* Ba3Pt3Al2ZnIn3 [No. 8]: DFT (PBEsol) volume per atom 25.9 A^3/atom
* IrPt [No. 166]: PET-OMAD-S (machine-learned potential) G_VRH 147.8 GPa, polycrystalline Young's modulus (Hill) 379.6 GPa, stiffness matrix element C11 501.9 GPa, stiffness matrix element C12 209.2 GPa, stiffness matrix element C13 168.1 GPa, stiffness matrix element C33 546.9 GPa
* Sc3SnC [No. 221]: TM density of states N(E) averaged over approximately E_F ± 0.4 eV 0.451 states/eV per atom
* Sn2GeSi7 [No. 44]: DFT (r2SCAN) calculated minimum vertical band gap 0.279 eV
* TiNbRh2Pt2Zn2 [No. 21]: DFT (PBEsol) lowest Γ-point phonon frequency excluding acoustic modes (imaginary reported as negative) 89.77 cm-1
* Zr5Zn [No. 189]: DFT-LDA density of states N(E) averaged over approximately E_F ± 0.2 eV 1.016 states/eV per atom
* Al2PAs [P-4m2], at 8 GPa: MS0 calculated bandgap energy 1.62 eV
* RbK2Cu3As2 [No. 166]: OFR2 formation enthalpy -0.34 eV/atom
* K2Cd2OSe2 [C2/m]: DFT (PBEsol) lowest Γ-point phonon frequency excluding acoustic modes (imaginary reported as negative) 62.77 cm-1
* MnRh2Al3 [P4/mmm]: hybrid DFT (HSE06) volume per atom 13.7 A^3/atom
* Ga2S2BrI [No. 25]: HSE06+D3(BJ) bulk modulus 31 GPa
* CaV2O5 [No. 59]: PET-OMat-S (machine-learned potential) volume per atom 13.2 A^3/atom